Computed values

PBEsol+D3(BJ) predicts that BeHgGeSe4 (I-4) has a ΔHf of -0.35 eV per atom.

r²SCAN+D3(BJ) predicts that ZrTiVTe6 (Cm) (remark: not the ground state) has a ΔHf of -0.75 eV per atom.

r²SCAN gives EuPt (P6_3/mmc) a ΔHf of -1.06 eV per atom.

GGA-PBEsol predicts that Cu4S3 (I4_1/amd) has a ΔHf of -0.05 eV per atom.

DFT-LDA gives In2TeO6 (Cmce) (remark: doubtful: it includes the strain energy of another functional's geometry) a ΔHf of -1.53 eV per atom.

HSE predicts that Sc3Ni4Zn2 (C2/m) has a ΔHf of -0.43 eV per atom.

optB88-vdW gives Li2InGa4 (C2/m) (remark: doubtful: it includes the strain energy of another functional's geometry) a ΔHf of -0.12 eV per atom.

SOGGA predicts that Hf2Rh2Zn (Immm) has a ΔHf of -0.65 eV per atom.